Calculated properties

Compound; Case; Method; Remark; Result
bare (100)-oriented germanium surface with asymmetric dimers in a primitive (2×2) pattern; "C atom (in C2H6N; bonded to 3 H and N; one of 2 alike) of the adsorbed product of the step Hf(NMe2)4 → Hf(NMe2)3* + NMe2*, adsorbed at an areal density of 0.78/nm²"; r2SCAN ΔSCF on r2SCAN+rVV10 geometries; "not checked against measurements; the product may have lower forms"; "C 1s CLS referenced to C bonded to 3 H and N in free Hf(NMe2)4, average of 8 like atoms -0.89 eV; initial-state component of the C 1s core-level shift (CLS) with respect to C bonded to 3 H and N in the free Hf(NMe2)4 molecule, averaged over the 8 such atoms 0.81 eV; final-state (screening) contribution to the C 1s core-level shift relative to C bonded to 3 H and N in gaseous Hf(NMe2)4, a mean over 8 such atoms -1.70 eV"
bare (001) surface of monoclinic HfO2; "C atom (in C4H10AlO; bonded to 3 H and Al) of reacted AlMe2(OiPr) (split into C4H10AlO (on Hf and O) and CH3 (on Hf)), adsorbed at an areal density of 0.95/nm²"; HSE06 ΔSCF on r2SCAN+rVV10 geometries; "not checked against measurements; the surface is metastable, as it has a lower form; other products may be lower"; C 1s binding energy shift relative to C bonded to 3 H and Al in gas-phase AlMe2(OiPr) -0.57 eV
bare Pt(111) surface; "C atom (in C2H5; bonded to 2 H and C, and to Pt of the surface; one of 2 alike) of the adsorbed product of the step ZnEt* → Zn* + Et* (earlier: ZnEt2 dissociates at its bond to Et), adsorbed at an areal density of 0.94/nm²"; PBEsol ΔSCF on r2SCAN+rVV10 geometries; "not checked against measurements; the program warned about the relaxation's electronic state; the product may have lower forms"; C 1s core-level shift vs. C bonded to 3 H and C in gaseous DEZ (adsorbate-free surface work function added) -1.25 eV
bare Ir(111); "C atom (bonded to H and 2 C; one of 2 alike) of intact adsorbed (1,5-cyclooctadiene)(ethylcyclopentadienyl)iridium, coverage 0.63 per nm²"; PBEsol ΔSCF on r2SCAN+rVV10 geometries; "not checked against measurements; partly dissociated, with a bond stretched by over 18%; a charge-transfer final state, so the main line may lie higher"; core-level C 1s binding-energy shift (relative to C bonded to H, 2 C and Ir in gaseous Ir(EtCp)(cod), a mean over 2 such atoms, after adding the adsorbate-free surface's work function) -0.87 eV
gaseous ethanol (EtOH); C atom (bonded to 2 H, O and C), molecule in vacuo; CCSD(T) with a fixed core hole on r2SCAN+rVV10 geometries; -; C 1s CLS relative to C coordinated to 4 H in an isolated CH4 molecule 1.46 eV
hydroxylated α-cristobalite SiO2(101) (single silanols, 4.9 OH/nm²); "C atom (bonded to H, O and 2 C; one of 4 alike) of intact adsorbed Zr(OiPr)4, adsorbed at an areal density of 0.61/nm²"; r2SCAN ΔSCF on r2SCAN+rVV10 geometries; "not checked against measurements; at best metastable, as a reacted form is lower"; "core-level C 1s binding-energy shift (relative to C bonded to H, O and 2 C in gaseous Zr(OiPr)4) -0.36 eV; initial-state part of the C 1s shift (relative to C bonded to H, O and 2 C in gaseous Zr(OiPr)4) 0.30 eV; final-state (screening) part of the C 1s shift (relative to C bonded to H, O and 2 C in gaseous Zr(OiPr)4) -0.66 eV"
hydroxylated (010) face of beta-Ga2O3 bearing 5.8 terminal and 5.8 bridging OH groups per square nanometer; "C atom (in C4H10GaO3; bonded to 3 H and C) of the adsorbed product of the step O-GaEt2* + O3 → O-GaEt(CH2CH2-OOOH)* (earlier: GaEt3 binds at O-H and loses Et as C2H6), adsorbed at an areal density of 0.73/nm²"; HSE06 ΔSCF on r2SCAN+rVV10 geometries; "not checked against measurements; the product may have lower forms"; C 1s XPS chemical shift vs. C bonded to 3 H and one C in gaseous TEGa -0.71 eV
a-InGaZnO4 with OH coverage of 6.9 nm⁻²; "C atom (in C6H14O2Ti; bonded to H, O and 2 C; one of 2 alike) of the adsorbed product of the step O-H* + O-Ti(OiPr)3* → (O)2Ti(OiPr)2* + iPrOH (earlier: Ti(OiPr)4 binds at O-H and loses OiPr as iPrOH), adsorbed at an areal density of 0.86/nm²"; PBEsol ΔSCF on r2SCAN+rVV10 geometries; "not checked against measurements; one small patch, and a learned potential made the glass; the surface is metastable, as it has a lower form; the product may have lower forms"; core-level C 1s binding-energy shift (relative to C bonded to H, O and 2 C in gaseous Ti(OiPr)4) -0.54 eV
β-Si3N4 (0001) facet functionalized with OH at 6.0/nm² and NH at 6.0/nm²; "C atom (bonded to 3 H and Al; one of 3 alike) of intact adsorbed AlMe3, adsorbed at an areal density of 0.67/nm²"; HSE06 ΔSCF on r2SCAN+rVV10 geometries; "not checked against measurements; the surface is metastable, as it has a lower form"; C 1s binding energy shift relative to C bonded to 3 H and Al in gas-phase trimethylaluminum -0.98 eV
bare Ni(111) surface; "C atom (in C2H5S; bonded to 2 H, C and S) of reacted EtSH (split into C2H5S (on Ni) and H (on Ni)), adsorbed at an areal density of 1.20/nm²"; PBEsol ΔSCF on r2SCAN+rVV10 geometries; "not checked against measurements; other products may be lower"; core-level C 1s binding-energy shift (relative to C bonded to 2 H, C and S in gaseous EtSH, after adding the adsorbate-free surface's work function) -1.38 eV
pristine (10-10)-oriented slab of wurtzite-phase ZnO; "C atom (in C3H9Si; bonded to 3 H and Si; C-Si 1.86 Å; one of 2 alike) of reacted SiMe3Cl (split into C3H9Si (on O) and Cl (on Zn)), adsorbed at an areal density of 0.75/nm²"; PBEsol ΔSCF on r2SCAN+rVV10 geometries; "not checked against measurements; other products may be lower"; C 1s XPS chemical shift vs. C bonded to 3 H and one Si in gas-phase TMCS -1.09 eV
clean surface of Al2O3 in the amorphous phase; "C atom (in C2H5; bonded to 3 H and C) of reacted ZnEt2 (split into C2H5Zn (on O) and C2H5 (on Al)), adsorbed at an areal density of 0.90/nm²"; PBEsol ΔSCF on r2SCAN+rVV10 geometries; "not checked against measurements; one small patch, and a learned potential made the glass; other products may be lower"; ΔBE(C 1s) relative to the C bonded to 3 H and C in gaseous diethylzinc -0.35 eV